First-principles data

monoclinic RuNiGeSi (P21/m) by DFT (PBE) => ⟨d_NN⟩ (Ru site, 6-fold coordination) 2.461 Å